First-principles data

| formula | case | method | q_Hirshfeld(central Si) [e] | lowest Hirshfeld partial charge on any Cl atom [e] | max. Hirshfeld charge on one Cl atom [e] | Hirshfeld fragment charge, hmds [e] |
|---|---|---|---|---|---|---|
| gaseous SiCl3(hmds) | name: (bis(trimethylsilyl)amino)trichlorosilane | ωB97X-D3(BJ) | 0.39 | -0.10 | -0.08 | -0.11 |